First-principles data

Crystal & Space group & Functional & Calculated band gap [eV] & measured \\
\hline
rhombohedral aluminum triazide & R-3m, #166 & hybrid DFT (HSE06) & 4.35 & - \\
Ca4HfSi4O14·5H2O & P1 & hybrid DFT (HSE06) & 6.16 & - \\
CuMgCdInSe4 & I-4 & r²SCAN+rVV10 & 0.70 & - \\
tetragonal K4MnGa3O8(OH)4 & P-4, #81 & hybrid DFT (HSE06) & 1.88 & - \\
tetragonal MnV2O4 & I4_1/a, #88 & r²SCAN+U & 1.36 & - \\
orthorhombic V3In2Sn5 & Cmmm, #65 & DFT (r2SCAN) & 0.00 & - \\
rhombohedral ZnMo3O7 & R3, #146 & hybrid DFT (HSE06) & 1.89 & - \\
orthorhombic stannous oxide & Pbca, #61 & hybrid DFT (HSE06) & 2.22 & SnO (P4/nmm): band gap = 0.7 eV \\
hexagonal Ni2Au & P6/mmm, #191 & DFT (r2SCAN) & 0.00 & - \\
Au8Bi & P4/nmm & DFT (r2SCAN) & 0.00 & - \\
ScSi2O6 & C2/m & DFT (r2SCAN) & 4.06 & - \\
ZrNb2O7 & Pmmm & r²SCAN+rVV10 & 2.29 & - \\